crystal	case	method	remark	result
reaction (CH3)2NNH2* → N(CH3)2* + NH2* on Rh(111) precovered with 1.9 acac per nm²	1.57 nm² cell, acac: acetylacetonate	RPBE//rev-vdW-DF2	-	barrier height from the adsorbed reactant to the transition state 0.55 eV
RuF5* → RuF4* + F* on the Al-terminated RuAl(100) surface with 2.8 CH3CH(CH2)CH3/nm² preadsorbed	slab area 1.07 × 10⁻¹⁴ cm² per cell	rev-vdW-DF2	this method missed its lab check on clean surfaces' barriers; it may split as it lands	barrier height from the adsorbed reactant to the transition state 0.69 eV
reaction Pt(CH3)3(Cp)* → Pt(cyclo[CCHCHCHCH])(CH3)3* + H* on Si-terminated PtSi(011) (axes b < a < c) precovered with 5.7 I per nm²	slab area 1.58 × 10⁻¹⁴ cm² per cell	optB88-vdW//rev-vdW-DF2	the same calculation in rev-vdW-DF2 missed its lab check on clean surfaces' barriers; the surface itself rearranges; the layer rearranges into a higher form than its reference, and a lower one may exist	barrier height from the adsorbed reactant to the transition state 1.90 eV
AlH3F(ads) → AlH2F(ads) + H(ads) on Al-terminated D023-ZrAl3(110)	-	rev-vdW-DF2	this method missed its lab check; the saddle is mainly another motion than the bond's breaking	barrier height from the adsorbed reactant to the transition state 0.09 eV
reaction Ru(C6H6)(tmm)* → Ru(CH2C(CH)CH2)(C6H6)* + H* on Ru(0001) precovered with 3.1 tmm per nm²	1.59 nm² cell, tmm: trimethylenemethane	rev-vdW-DF2	this method missed its lab check on clean surfaces' barriers	barrier height from the adsorbed reactant to the transition state 2.16 eV; transition-state energy relative to the gas-phase reactant 1.62 eV
reaction Hf(NH3)CpCl3* → HfCpCl3* + NH3* on Hf/N-terminated HfN(100)	-	r²SCAN+rVV10//rev-vdW-DF2	the same calculation in rev-vdW-DF2 missed its lab check; an adsorbate's ring lies on the surface, and has nearly left its metal; the barrier may be far too high, as the path may not begin at the reactant's lowest pose	barrier height from the adsorbed reactant to the transition state 1.11 eV
dissociation of adsorbed HCOOH into adsorbed HCOO and H on Mo(321) with 1.2 preadsorbed ethylbenzene molecules per nm²	1.67 nm² cell, PhEt: ethylbenzene	RPBE//rev-vdW-DF2	-	barrier height from the adsorbed reactant to the transition state 0.60 eV; activation barrier for the back reaction starting from separately adsorbed products 2.13 eV
the reaction SiBr2I* → SiBr2* + I* on Mo/Si-terminated tetragonal MoSi2(110)	-	RPBE//rev-vdW-DF2	further bonds break past the saddle	barrier height from the adsorbed reactant to the transition state 0.15 eV
the reaction Ir(Me-amd)(CO)2* → Ir(CH3NC(CH3)NCH2)(CO)2* + H* on Ir(111) precovered with 5.6 NH per nm²	1.61 nm² cell, Me-amd: N,N'-dimethylacetamidinate	RPBE//rev-vdW-DF2	the layer has a lower arrangement that the search missed; the layer rearranges into a higher form than its reference, and a lower one may exist; the search may have missed a lower arrangement of the layer; the reactant is unbound in this method, so this means little	barrier height from the adsorbed reactant to the transition state 1.04 eV
bond-breaking step that turns adsorbed CH3 into adsorbed CH2 plus hydrogen adatom on Si/Ti-terminated Ti5Si3(0001)	-	rev-vdW-DF2	this method missed its lab check; the program warned about an electronic state	barrier height from the adsorbed reactant to the transition state 1.09 eV
reaction Al(hfac)Cl* → Al(hfac)* + Cl* on Al/Cu-terminated η2-CuAl(001) (axes b < c < a)	hfac: hexafluoroacetylacetonate	RPBE//rev-vdW-DF2	-	barrier height from the adsorbed reactant to the transition state 0.80 eV
reaction Ni(CH2CHCH2)(Cp)* → Ni(cyclo[CCHCHCHCH])(CH2CHCH2)* + H* on Al/Ni-terminated NiAl(110) precovered with 12.8 Al per nm²	slab area 0.94 × 10⁻¹⁴ cm² per cell	rev-vdW-DF2	this method missed its lab check on clean surfaces' barriers; the surface itself rearranges; a lower path, on which other bonds change too, may exist	barrier height from the adsorbed reactant to the transition state 2.17 eV; transition-state energy relative to the gas-phase reactant 0.21 eV
the reaction Ni(Cp)* → Ni* + (Cp)* on Al-terminated Ni2Al3(10-11)	-	rev-vdW-DF2	this method missed its lab check; a much lower path may exist	barrier height from the adsorbed reactant to the transition state 1.43 eV
TaF5* → TaF4* + F* on the Al-terminated Al3Ta(110) surface with 2.9 C2H5/nm² preadsorbed	slab area 1.4 × 10⁻¹⁴ cm² per cell	r²SCAN+rVV10//rev-vdW-DF2	the same calculation in rev-vdW-DF2 missed its lab check on clean surfaces' barriers	barrier height from the adsorbed reactant to the transition state 0.10 eV; activation barrier for the back reaction starting from separately adsorbed products 0.12 eV; transition-state energy relative to the gas-phase reactant -2.38 eV; change in transition-state energy from the clean surface, with both energies relative to the gas 0.04 eV
dissociation of adsorbed CHC into adsorbed C2 and H on Al/Rh-terminated RhAl(110) with 15.8 preadsorbed Al atoms per nm²	slab area 1.01 × 10⁻¹⁴ cm² per cell	optB88-vdW//rev-vdW-DF2	the same calculation in rev-vdW-DF2 missed its lab check on clean surfaces' barriers; the surface itself rearranges; an adsorbed state may be short-lived	barrier height from the adsorbed reactant to the transition state 1.63 eV
reaction Cu(Me-amd)* → Cu(CH3NC(CH3)NCH2)* + H* on Al-terminated θ-CuAl2(001) precovered with 21.9 Cu per nm²	1.46 nm² cell, Me-amd: N,N'-dimethylacetamidinate	rev-vdW-DF2	this method missed its lab check on clean surfaces' barriers; the surface itself rearranges; the layer rearranges into a lower form than its reference; an adsorbed state may be short-lived; the layer has a lower arrangement that the search missed; counts from the reactant's rearranged layer; the top may be too high, as its layer is in a higher form than the reactant's; the layer is metastable	barrier height from the adsorbed reactant to the transition state 1.39 eV
surface reaction CH2C(O)CHCHCHC_ads → CH2C(O)CCHCHC_ads + H_ads on single-crystal Pt(111)	-	rev-vdW-DF2	this method missed its lab check	barrier height from the adsorbed reactant to the transition state 0.78 eV
the reaction SiCl3CH3* → CH3* + SiCl3* on Si-terminated Mo5Si3(110)	-	RPBE//rev-vdW-DF2	a lower path, on which other bonds change too, may exist; only an estimate, as no saddle converged; the reactant is unbound in this method, so this means little	barrier height from the adsorbed reactant to the transition state 1.84 eV
reaction TiCpCl3* → TiCpCl2* + Cl* on Al-terminated γ-TiAl(110) precovered with 5.8 C2H5 per nm²	slab area 1.37 × 10⁻¹⁴ cm² per cell	optB88-vdW//rev-vdW-DF2	the same calculation in rev-vdW-DF2 missed its lab check on clean surfaces' barriers; the surface itself rearranges; the layer rearranges into a higher form than its reference, and a lower one may exist; may include a further rebuilding of the surface; a lower path, on which other bonds change too, may exist	barrier height from the adsorbed reactant to the transition state 1.73 eV; transition-state energy relative to the gas-phase reactant 0.95 eV
reaction Ti(N(CH3)2)4* → Ti(CH3NCH2)(N(CH3)2)3* + H* on Si-terminated C54-TiSi2(111) precovered with 13.2 H per nm²	slab area 1.82 × 10⁻¹⁴ cm² per cell	rev-vdW-DF2	this method missed its lab check on clean surfaces' barriers; the surface itself rearranges; the layer rearranges into a lower form than its reference; the layer has a lower arrangement that the search missed; counts from the reactant's rearranged layer; the search may have missed a lower arrangement of the layer; may include a further rebuilding of the surface	barrier height from the adsorbed reactant to the transition state 1.18 eV
the reaction Co(tmeda)Cl2* → Co(CH3N(CH3)CH2CHN(CH3)CH3)Cl2* + H* on Si-terminated CoSi2(111) precovered with 5.4 CH3 per nm²	1.49 nm² cell, tmeda: tetramethylethylenediamine	RPBE//rev-vdW-DF2	the surface itself rearranges; only an estimate, as no saddle converged	barrier height from the adsorbed reactant to the transition state 1.60 eV
the reaction CH3CHCHN(CH3)CH3* → N(CH3)2* + CH3CHCH* on Ni/Si-terminated NiSi(010) (axes b < a < c)	-	r²SCAN+rVV10//rev-vdW-DF2	the same calculation in rev-vdW-DF2 missed its lab check	barrier height from the adsorbed reactant to the transition state 0.78 eV; transition-state energy relative to the gas-phase reactant -1.60 eV
elementary step SiH3Cl* → SiH3* + Cl* on the Si-terminated (10-12) surface of TaSi2 at a preadsorbed Si coverage of 11.8 nm⁻²	slab area 1.53 × 10⁻¹⁴ cm² per cell	optB88-vdW//rev-vdW-DF2	the same calculation in rev-vdW-DF2 missed its lab check on clean surfaces' barriers	barrier height from the adsorbed reactant to the transition state 0.49 eV; activation barrier for the back reaction starting from separately adsorbed products 1.55 eV; transition-state energy relative to the gas-phase reactant 0.00 eV
Si3H8* → SiH3SiHSiH3* + H* on the Si-terminated tetragonal WSi2(112) surface with 4.0 N(CH3)2/nm² preadsorbed	slab area 1.24 × 10⁻¹⁴ cm² per cell	optB88-vdW//rev-vdW-DF2	the same calculation in rev-vdW-DF2 missed its lab check on clean surfaces' barriers	barrier height from the adsorbed reactant to the transition state 1.20 eV; activation barrier for the back reaction starting from separately adsorbed products 1.49 eV; transition-state energy relative to the gas-phase reactant 0.60 eV
loss of one CH3CH(CH2)CH3 ligand from Al(CH3CH(CH2)CH3)3F* to form Al(CH3CH(CH2)CH3)2F* + CH3CH(CH2)CH3* on the aluminum/iridium-terminated IrAl(110) facet	-	RPBE//rev-vdW-DF2	a bond is so stretched that an adsorbate may be little more than its pieces; the path may not begin at the reactant's pose; DFT didn't follow the whole path	barrier height from the adsorbed reactant to the transition state 0.96 eV
surface reaction SiCl4* → SiCl3* + Cl* over CoSi(100) (Co/Si termination) at a Me-amd coverage of 3.2 per nm²	1.56 nm² cell, Me-amd: N,N'-dimethylacetamidinate	rev-vdW-DF2	this method missed its lab check on clean surfaces' barriers; the layer has a lower arrangement that the search missed; the barrier may be too low, as DFT didn't follow the whole path; a lower path may have been missed	barrier height from the adsorbed reactant to the transition state 0.40 eV
Ta(CH3O)4(NH2)* decomposition to Ta(CH3O)4* and NH2* over the N-terminated (10-11) facet of epsilon-TaN	-	RPBE//rev-vdW-DF2	a bond is so stretched that an adsorbate may be little more than its pieces	barrier height from the adsorbed reactant to the transition state 0.62 eV